Simulation summary

F/a-Al$_{2}$O$_{3}$ at 7.2 F atoms nm⁻², surface Al atom (bonded to F and 4 O, and to C of the adsorbate; 1.8 Å below the adsorbate-free surface's top heavy atom) beside intact adsorbed CF2, coverage 0.90 per nm² by r2SCAN ΔSCF on r2SCAN+rVV10 geometries (remark: its lab check passed, but had no case like this; one small patch, and a learned potential made the glass; the surface is metastable, as it has a lower form; its calibration, in a metal, may not carry over; at best metastable, as a reacted form is lower) -> Al 2p3/2 binding energy (referenced to the vacuum level of the adsorbate-free surface, calibrated to one measured line) 81.78 eV